Computed values

| compound | case | functional | remark | Gibbs free energy of activation ΔG‡ at 25 °C for the greatest climb from the reactants or any previously reached minimum [kJ mol⁻¹] | lg(k/s⁻¹) per bond from Eyring theory at 25 °C and c(etchant) = 1 mol/L |
|---|---|---|---|---|---|
| aqueous cleavage of the Sn-O bond of Sn(OH)3-OIn(OH)2(H2O) (a cluster model of an oxide of In, Ga, Zn or Sn, such as IGZO or ITO) by HF | microsolvated by 3 extra waters, 1 mol/L etchant, metal binds the entering ligand first | ωB97M-V/C-PCM//B3LYP-D4 | this method missed its lab check; the metal has fewer neighbors than in many solids, so may react far more easily than its film; the metal may hold too few waters; ωB97M-V's barriers on metals are below measured ones; forms with a further bridge, which can be much lower, were left out | 57.6 | 2.7 |
| HF2⁻-induced Ga–O cleavage of the anionic gallium silicate cluster model [Ga(OH)3-OSi(OH)3]⁻ in water | microsolvated by 3 extra waters, 1 mol/L etchant, metal binds the entering ligand first | r²SCAN-D4/SMD//B3LYP-D4 | this method missed its lab check; continuum solvation is poor at so high a charge; the metal has fewer neighbors than in many solids, so may react far more easily than its film; the metal may hold too few waters; ωB97M-V's barriers on metals are below measured ones; forms with a further bridge, which can be much lower, were left out | 42.5 | 5.3 |